Task: estimate the r2SCAN result for monoclinic Ba2SrZnS4 (space group #10) (remark: doubtful).
Answer: directional harmonic mean hole mass ⟨1/mh*⟩⁻¹ 0.585 m0

Task: estimate the mTASK result for orthorhombic Hf2SnSiO8 (space group #35).
Answer: directional harmonic mean hole mass ⟨1/mh*⟩⁻¹ 1.976 m0